We ran r2SCAN meta-GGA on zircon-type AsLuO4 and found that its energy of formation is -2.58 eV per atom.